Calculated properties

Compound  Symmetry  Case  Method  Remark  Surface energy [J m⁻²]
Cs2SnTe4(22-1)  C2  -  r2SCAN+rVV10  perhaps lowered by a distortion  0.24
rutile NbO2  P42/mnm  (100) surface  DFT-r2SCAN  -  1.18